Fe5Rh (C2/m) / r2SCAN+rVV10 / total magnetic moment per atom 2.5 Bohr magnetons per atom
Cd3ZnS3Te (Pm) / Stillinger-Weber (force field) (remark: without LO-TO splitting) / ω_max(Γ) 427 cm⁻¹
YAuSSe (Cmm2) / DFT-PBEsol (remark: without LO-TO splitting) / ω_max(Γ) 297 cm⁻¹
KNaMg2Ge4O10F2 (C2/m) / r2SCAN+rVV10 / atomic volume 13 Å³/atom